r2SCAN meta-GGA run on calcium orthovanadate [#12] finished: mean distance from V to its 4 nearest neighbours = 1.712 Å